DFT results

## PdTe(0001) [P6_3/mmc] on Cu2SnTe3(101) [Imm2]
r²SCAN+rVV10 results
separation work: 0.768 J/m2
shortest distance across the interface: 2.60 Å
ΔΦ (PdTe relative to Cu2SnTe3): 0.290 eV

## BaCo on amorphous ZrO2
r2SCAN meta-GGA results
remark: a learned potential made the glass
separated-electrode WF: 2.32 eV
unrelaxed work of adhesion: 2.50 J/m2

## HfO2(100) [P4_2/nmc] on VFeSb(110) [F-43m], fit 2
r²SCAN+rVV10 results
separation work: 1.70 J/m2
shortest distance across the interface: 1.87 Å
interfacial dipole shift: -1.49 eV

## Fm-3m NaBr(110) on I4/mmm Tb2O2Te(103)
r²SCAN+rVV10 results
separation work: 0.452 J/m2
shortest distance across the interface: 2.37 Å
interfacial dipole shift: -0.632 eV

## Ni3B(010) [Pnma]/BeO(10-10) [P6_3mc]
r²SCAN+rVV10 with HSE06 band edges results
remark: this method failed a lab check: a barrier's change between two metals on one substrate
n-SBH: 4.81 eV
p-SBH: 4.78 eV

## K2SiF6(110) [Fm-3m] on YScO3(001) [Pnma]
r²SCAN+rVV10 results
separation work: 0.694 J/m2
shortest distance across the interface: 2.34 Å
interfacial dipole shift: -1.33 eV

## C2/m MnPS3(001) on P-3m1 SrMg2As2(0001)
r²SCAN+rVV10 results
separation work: 0.308 J/m2
shortest distance across the interface: 2.91 Å
interfacial dipole shift: -0.0318 eV

## YB2(10-11) [P6/mmm] on Mg(0001) [P6_3/mmc]
r²SCAN+rVV10 results
separation work: 1.44 J/m2
shortest distance across the interface: 2.52 Å
ΔΦ (YB2 relative to Mg): -0.589 eV

## SiS2(110) [Ibam] on Bi2O2Se(103) [I4/mmm]
r²SCAN+rVV10 results
separation work: 0.212 J/m2
shortest distance across the interface: 2.82 Å
interfacial dipole shift: -0.0662 eV

## Ag(100) [Fm-3m] on SnSe(010) [Cmcm]
r²SCAN+rVV10 results
remark: this method failed a lab check: work of separation
separation work: 1.02 J/m2

## AlN/Al0.8125Ga0.1875N heterojunction (substrate: Al0.1875Ga0.8125N(0001))
HSE06+SOC results
remark: this method failed a lab check: barrier for holes
VBO (AlN − Al0.8125Ga0.1875N): -0.0584 eV

## Na2Te(110) [Fm-3m] on CaO2(001) [I4/mmm]
r²SCAN+rVV10 with HSE06 band edges results
VBO (Na2Te − CaO2): 1.65 eV
CBO (Na2Te − CaO2): -0.739 eV